First-principles data

compound, case, method, remark, result
Si3Ge (space group P-4m2) with 12.5% of the Ge atoms replaced by Te (1.5×10²¹ cm⁻³), "periodically doped ordered alloy, neutral impurities, r2SCAN cell parameters from before doping, excluding SOC", HSE06 on r2SCAN geometries, not checked against measurements, "v_doped/v_undoped (band velocity at the Fermi surface, supercell folding corrected) 0.96; unfolded spectral weight at the Fermi level 70 %; contribution of tellurium orbitals to the band on the Fermi surface (FS) 14 %; projected weight of the undoped band on the atom to be replaced, at the Fermi surface 4.4 %"
isolated system of one neutral chromium atom and one neutral nickel atom, "different orbitals for different spins, lowest state found", scalar-relativistic r2SCAN, -, mean-square total spin ⟨S²⟩ at a distance of 2 Å 6.72
"a-InGaZnO4 (low density, 5.53 g/cc)", "In atom (with a share of the trapped electrons; neighbours O at 2.10, 2.17, 2.23 and 2.36 Å; nearest metal In at 2.80 Å; 4.63 Å from the defect) at interstitial H (charge -1; as a hydroxyl; nearest metals Ga at 2.4 Å, In at 2.6 Å, In at 2.8 Å, Ga at 2.8 Å and In at 2.8 Å)", LAK on r2SCAN geometries, "such values missed their lab check, which had only other elements; a learned potential made the glass; the structure isn't a minimum in HSE06; metals trap two of the electrons, and in HSE06 such forms are almost never as stable as charge +1; includes a lasting rearrangement of the glass; the sign means little, as η is near 1", ¹¹⁵In nuclear quadrupole coupling constant (C_Q) -246 MHz; quadrupolar asymmetry 0.90
bare C54-TiSi2(001), "reaction Hf(NMe2)4 → Hf(NMe2)3* + NMe2* (Hf(NMe2)4 = tetrakis(dimethylamido)hafnium) at a full inhibitor layer of aniline (bound by aniline → C6H6N* + H*; 4.5 per nm²), less one molecule per cell,, 1.57 nm² cell", r2SCAN+rVV10, other bonds change too; the slab has a lower form, "Bader atomic charge of the Ti atom taking part in the reaction, at the transition state 1.55 e; Bader atomic charge of the Hf atom taking part in the reaction, at the transition state 2.35 e; Bader atomic charge of the N atom taking part in the reaction, at the transition state -1.19 e"